Calculated properties

The Li–Cu complex (Li(Zn)–Cu(Zn)) in wurtzite ZnO [P63mc, #186] (charge 0, spin 1, about Cs symmetry, nucleus: Cu with 4 O at 1.85 to 1.92 Å, part of the defect and with the most spin) was studied in r²SCAN on HSE06 geometries (remark: transition-metal guests' couplings missed their lab check; the orbital term is left out, and may be large), where its ⁶³Cu anisotropic hyperfine constant b (A∥ = a + 2b) equals -36.6 MHz.
Within rev-vdW-DF2//r²SCAN+rVV10, the reaction H* + H* → H2(g) (recombinative desorption) at neighbouring atoms of two dimers in one row (Ge-H and Sn-H) on H-covered Ge(001)-2×1 (2.56 nm² cell) (remark: not checked against measurements) is found to have an E_rxn to fully separated products of 0.77 eV, a ΔEr to the adsorbed product state, prior to desorption of 0.71 eV and a desorption energy of the gaseous product of 0.06 eV.
An O atom (neighbours Ga at 1.82 Å (which has 4 O), Zn at 1.90 Å (4 O), In at 2.18 Å (5 O); 3.05 Å from the defect) at an O vacancy (charge 0; the missing O was bonded to 2 Ga and 1 Zn; nearest metals Ga at 1.7 Å, Ga at 1.7 Å, Zn at 2.8 Å, Ga at 3.2 Å and Ga at 3.3 Å) in a-InGaZnO (In:Ga:Zn = 1:3:2) was studied in LAK with a full core hole on r²SCAN geometries (remark: such values missed their lab check; a learned potential made the glass), where its ΔE_onset (O K-edge XAS, relative to the same atom without the defect) equals -0.18 eV and its O K-edge XAS centroid shift vs. the same atom in the defect-free structure equals 0.02 eV.
Within LAK ΔSCF on r²SCAN geometries, a Ga atom (neighbours O at 1.87, 1.91, 1.92, 1.92 and 2.17 Å; nearest metal Ga at 2.94 Å; 3.84 Å from the defect) at interstitial H (charge +1; as a hydroxyl; nearest metals In at 2.3 Å, In at 2.6 Å, In at 2.7 Å, In at 2.7 Å and Ga at 3.0 Å) in amorphous In-Ga oxide (In:Ga = 2:1) (remark: not checked against measurements; a learned potential made the glass; without the cell's charged background, about 0.2 eV higher per unit of positive charge) is found to have a Ga 2p XPS binding energy shift vs. the mean over Ga atoms in the defect-free film of 0.07 eV.
The reaction O-H* + O-Cu(dmap)* → (O)2Cu* + Hdmap (later ligand exchange; following O-H* + Cu(dmap)2 → O-Cu(dmap)* + Hdmap; the grafted Cu is bonded to one O of the surface; dmap = 1-dimethylamino-2-propoxo) on non-crystalline SiO2 with 4.1 surface OH per nm² (in-plane supercell area 1.45 nm²) was studied in rev-vdW-DF2//r²SCAN+rVV10 (remark: not checked against measurements; one patch of a glass that a learned potential made), where its reaction energy to separated products at the most favourable site found equals 2.34 eV.
A C atom (in C4H10AlO; bonded to H, O and 2 C) of the adsorbed product of the step O-H* + AlMe2(OiPr) → O-AlMe(OiPr)* + CH4 on hydroxylated α-Al2O3 (0001) facet with bridge-bonded OH at a surface concentration of 15.3/nm² (areal coverage of 0.73 per square nanometer) was studied in HSE06 ΔSCF on r²SCAN+rVV10 geometries (remark: not checked against measurements; the product may have lower forms), where its C 1s CLS (zero at C attached to H, O and 2 C in gas-phase Me2AlOiPr) equals -1.73 eV.
The etch step (*Ge)2(*GeI)GeI + I2(g) → (*Ge)(*GeI)GeI2 + *GeI (I2 breaking the Ge-Ge back bond) on iodine-passivated Ge(100)-2×1 surface with one iodine atom on each dimer atom (A_cell = 1.28 nm²) was studied in r²SCAN+rVV10 (remark: its k-points omit Γ, so the gap may be too wide), where its E_HOMO − E_vac of the slab before reaction equals -5.54 eV and its slab LUMO energy vs. vacuum before the reaction step equals -4.41 eV.
monoclinic (P21/c) ZrO2 with Ce on 6.25% of the cation sites (clamped to the polar phase's (111) plane at +1% biaxial strain, in its own lowest orientation, one quasi-random Zr30Ce2O64 cell) was studied in r2SCAN meta-GGA (remark: not checked against measurements), where its relative energy (polar Pca2_1 film = 0) equals 26.8 meV per formula unit.
Within r²SCAN+rVV10, polar orthorhombic (Pca21) HfO2 with Mg on 6.25% of the cation sites and Mo on 6.25% of the cation sites (stress-free, one quasi-random Hf28Mg2Mo2O64 cell) (remark: not checked against measurements) is found to have a lattice constant a of 5.225 Å, a b of 4.995 Å and a c of 5.032 Å.
Within rev-vdW-DF2, FeMn2(CO)14 in solid form (C2/m phase, molecular solid, 2 formula units in each primitive cell) is found to have a shortest intermolecular Mn···O distance of 3.81 Å.
Within DFT-LDA, a parallel bilayer of GaSe-type AlS in AbbA AbbA stacking (sites lettered from the bottom, anions in capitals) (remark: not checked against measurements) is found to have an energy referenced to the AbbA BccB configuration of 45.23 meV per unit cell and a vertical distance between the nearest atomic planes of adjacent layers of 3.712 Å.
Within r²SCAN+rVV10, the reaction TaCl5 → TaCl4* + Cl* (dissociative adsorption) on clean (-111) face of m-HfO2 (A_cell = 1.31 nm²) is found to have a d(Ta–O) of the new bond in the product of 1.85 Å and a d(Cl–Hf) of the new bond in the product of 2.41 Å.
Within r2SCAN meta-GGA, a free-standing (100) slab, 1.07 nm thick, of Cu [Fm-3m, #225] (6 layers of atoms, upper face decorated with ordered hydrogen adatoms (7.8 nm⁻²), J ∥ [011], T = 300 K, decomposed by projected weight in spheres around the atoms) is found to have a ballistic conductance projected onto the H adsorbate, normalized to the total of 0.8 %.
Within optB88-vdW//rev-vdW-DF2, the dissociation of SiH2Cl2* into SiHCl2* and H* on the Si-terminated (112) surface of tetragonal WSi2 precovered with 14.5 Si/nm² (slab cell with a surface area of 1.24 nm²) (remark: the same calculation in rev-vdW-DF2 missed its lab check on clean surfaces' barriers; the surface itself rearranges; the layer rearranges into a lower form than its reference; an adsorbed state may be short-lived; the search may have missed a lower arrangement of the layer) is found to have an intrinsic activation energy of the surface step, from the adsorbed reactant of 0.34 eV.
The reaction HI(g) → I(surface) + 1/2 H2(g) on initially bare Ir(100), after adsorbing 13.6 I per nm² (1.18 nm² cell) was studied in RPBE//r²SCAN+rVV10 (remark: r2SCAN+rVV10 missed its lab check; a rebuilt layer, which a real surface needn't reach), where its avg. reaction energy, zero to current coverage equals -0.45 eV.
Within PBEsol + Landauer transport, Mn at the Σ9 (221)[1-10] symmetric tilt grain boundary in fcc Rh (substituting for Rh, 4.62 solute atoms per nm²) (remark: the same calculation in r2SCAN missed its lab check on pure metals' clean boundaries; what a magnetic solute adds depends strongly on the functional; may not be converged) is found to have a RA_doped − RA_clean of 0.118 fΩ m², an AR of 0.525 fΩ m², a mean electron reflection probability of 54.1 % and an area-normalised Landauer conductance, G/A of 1.031 ×10¹⁵ S/m².
Within RPBE//r²SCAN+rVV10, a neutral Bi atom on Si's site in clean Si(001)-(2×1) under −3.0% biaxial strain (in-plane supercell area 2.22 nm²) (remark: r2SCAN+rVV10 missed its lab check; may include the trapping of the dopant's carrier) is found to have an energy change on moving the atom from the ninth to the sixth layer of -0.11 eV.
Within r²SCAN+rVV10, the band of the Hf-N stretch of N bonded to two C and Hf (one mode per cell) at the reacting site before the step N-Hf(NH2)(NEtMe)2* + NH3 → N-Hf(NH2)2(NEtMe)* + HNEtMe (earlier: Hf(NEtMe)4 binds at N-H and loses NEtMe as HNEtMe, then NH3 replaces the grafted group's NEtMe with NH2, releasing HNEtMe) on (0001) surface of β-Si3N4 bearing 6.0 NH2 and 6.0 NH per square nanometer (1.5 nm² per periodic cell) is found to have a mean length of the bonds involved in the stretch of 2.065 Å and a longitudinal interatomic force constant (Cartesian IFC) of the bond of 14.9 eV/Å².
Within r²SCAN with HSE06 band edges, Cu on Zr's site in ZrSiO4 [I41/amd] (remark: this method missed its lab check) is found to have a maximum stable charge state of 1 e and a lower end of the stable charge-state range of -3 e.
Pca2₁ HfO2 with 6.25% Y on cation sites and 3.12% H on anion sites (unstressed, one Hf30Y2O62H2 SQS, +P to −P along the lowest unconstrained path located, 32 f.u. switched) was studied in r²SCAN+rVV10, where its V‡ per cation site equals 33.13 Å3 and its calculated energy gap (at the transition state) equals 4.8 eV.
Within BEEF-vdW on rescaled rev-vdW-DF2 geometries, subsurface interstitial F under the Si-terminated ZrSi2(021) surface (axes c < a < b, the most weakly bound atom of an adsorbed layer of 9.8 F atoms/nm² (6 per cell), with the others left on the surface, most stable site 2.58 to 5.16 Å deep) (remark: the same calculation in rev-vdW-DF2 missed its lab check on pure metals) is found to have an energy relative to the F adatom of 2.95 eV.
A Ga atom (neighbours O at 1.83, 1.83, 1.83 and 1.93 Å; nearest metal Ga at 2.90 Å; 2.41 Å from the defect) at interstitial H (charge +1; as a hydroxyl; nearest metals Ga at 2.4 Å, Zn at 2.5 Å, Ga at 2.7 Å, Zn at 2.8 Å and In at 2.9 Å) in amorphous In-Ga-Zn oxide (In:Ga:Zn = 1:1:2) was studied in LAK on r²SCAN geometries (remark: such values missed their lab check; a learned potential made the glass), where its C_Q(⁷¹Ga) equals 18.3 MHz and its electric field gradient asymmetry parameter equals 0.34.
Within r²SCAN ΔSCF on r²SCAN+rVV10 geometries, an N atom (in C7H12HfNO; bonded to 2 C and Hf; accepting an H bond from O) of the adsorbed product of the step O-Hf(C5H5)(NMe2)2* + H2O → O-Hf(C5H5)(NMe2)(OH)* + HNMe2 (earlier: HfCp(NMe2)3 binds at O-H and loses NMe2 as HNMe2) on amorphous Ta2O5 with 4.7 OH per nm² (coverage 0.79 per nm²) (remark: not checked against measurements; one small patch, and a learned potential made the glass; the surface is metastable, as it has a lower form; the product may have lower forms) is found to have a nitrogen 1s core-electron binding-energy shift relative to N bonded to 2 C and Hf in gaseous HfCp(NMe2)3, averaged over 3 such atoms of -0.06 eV, a ground-state (initial-state) contribution to the N 1s binding-energy shift relative to N bonded to 2 C and Hf in gaseous HfCp(NMe2)3, averaged over 3 such atoms of 0.97 eV and a relaxation contribution to the N 1s BE shift relative to N bonded to 2 C and Hf in the free HfCp(NMe2)3 molecule, a mean over 3 such atoms of -1.03 eV.
the reaction Ru(C2H5)Cp(CO)2* → Ru(C2H5)(CO)2* + (Cp)* on Ru(10-15) precovered with 8.9 O per nm² (slab cell with a surface area of 1.69 nm²) was studied in r²SCAN+rVV10//rev-vdW-DF2 (remark: the same calculation in rev-vdW-DF2 missed its lab check on clean surfaces' barriers; the layer has a lower arrangement that the search missed; the layer rearranges into a higher form than its reference, and a lower one may exist; the search may have missed a lower arrangement of the layer; DFT didn't follow the whole path; it binds differently on the clean surface; the clean surface's value is doubtful), where its difference in gas-referenced transition-state energy between the covered and clean surfaces (covered − clean) equals 2.81 eV.
The reaction Ca-O + NH3 → Ca-NH2 + H-O of one molecule with one Ca-O bond in vitreous CaMgSi2O6 (one typical bond of length 2.36 Å, attacked Ca linked to 6 O, leaving O linked to 1 Si, 1 Mg and 1 Ca making 104° and 129° with the bond) was studied in PBE0-D3(BJ) on r²SCAN+rVV10 geometries (remark: a learned potential made the glass), where its calculated electronic gap of the cell at k = 0 before the gas molecule enters equals 6.39 eV and its calculated zone-centre energy gap of the cell before the neighbouring molecule reacts equals 6.44 eV.
perovskite CaTiO3 with 2 Na for Ca and 1 O vacancy in 8 formula units (lowest arrangement found, stress-free, space group P1, pseudocubic axes a ≤ b ≤ c) was studied in DFT-LDA (remark: not checked against measurements; the perovskite cell's tilts and polarity may come from its cation order; the cell is polar, so this may be a frozen ferroelectric's response; includes local shifts around the defects), where its ionic contribution to the polarization based on formal charges equals 11.7 μC cm⁻².
the Sb_6 cluster on H-terminated 4H-SiC(0001) (one H per top-layer Si atom) (before reaction with the surface) was studied in HSE06+D3(BJ)//r²SCAN+rVV10 (remark: the same calculation in r2SCAN+rVV10 missed its lab check; the flat form isn't level), where its energy of the non-flat (heaped or upright) geometry referenced to the flat-lying geometry equals -1.98 eV.
Within HISS, N on O's site near the interface of SiO2 on the polar faces of Al0.25Ga0.75N (5.5 Å into the amorphous SiO2 from interface 2, the N face, (000-1), of Al0.25Ga0.75N against SiO2, at a site bonded to 2 Si) (remark: one site in one model; not converged with the cell's size; the same calculation in HSE06 missed its lab check) is found to have an E(+2/+1) − EV, with EV of Al0.25Ga0.75N of 1.67 eV.
A Ge atom (bonded to 3 Si at 2.40 to 2.49 Å; 2.1 Å from the defect's centre; 7.8 Å into the Si0.5Ge0.5 from the other interface) at a Si vacancy (charge -1; spin moment 1 μB; 7.7 Å into the Si0.5Ge0.5 from the interface) in a stack of pseudomorphic Si0.5Ge0.5 on Si(001) was studied in PBEsol ΔSCF on HSE06 geometries (remark: atoms' shifts narrowly missed their lab check; one small model of the interface; the mean of any spin-split line), where its defect-induced shift in the Ge 2p binding energy of the same atom equals -0.74 eV.
Ga on Ti's site next to interstitial H in rutile TiO2 [P42/mnm] (charge -1, spin 1/2, about C1 symmetry, nucleus: Ti with 6 O at 1.86 to 2.05 Å, 2.88 Å from the atom with the most spin) was studied in DD-PBE0 on HSE06 geometries (remark: hardly checked against measurements for such a metal; the orbital term is left out, and may be large), where its dipolar hyperfine constant T for ⁴⁷Ti (A∥ = a_iso + 2T) equals -1.42 MHz.
Within r²SCAN ΔSCF, Sc replacing Ga (Sc(Ga)) in α-GaN (charge 0, atom: N with 3 Ga at 1.93 to 1.94 Å and 1 Sc at 2.06 Å, 2.1 Å from the defect) (remark: such values missed their lab check) is found to have a N 1s BE shift vs. pristine crystal of -0.40 eV, an initial-state component of the nitrogen 1s XPS chemical shift, referenced to the defect-free host of -0.45 eV and a screening contribution to the N 1s binding-energy shift with respect to the pristine crystal of 0.05 eV.
Within HISS, Mn on Si's site in Si2N2O [Cmc21] (net spin 2 μB at charge +1 and 3 μB at charge 0) (remark: such barriers missed their lab check, and real ones can be far lower) is found to have a classical barrier for hole capture at charge state 0 (configuration-coordinate diagram) of 0.00 eV and a non-radiative hole-capture barrier by Marcus theory, starting from charge state 0 of 0.00 eV.